| Crystal | Symmetry | Case | Theory | Electronic density of states near the Fermi level (within about 0.4 eV) [states/eV per atom] | Spin polarization near the Fermi level [%] | Cell spin magnetic moment [Bohr magnetons] | Maximum spin magnetic moment on a single atom [Bohr magnetons] |
|---|---|---|---|---|---|---|---|
| trigonal IrPZr | P31m, trigonal | Fe dopant on an Ir site (Fe_{Ir}), 1 out of 9 | DFT (PBEsol) | 0.539 | 0.28 | 1.481 | 1.032 |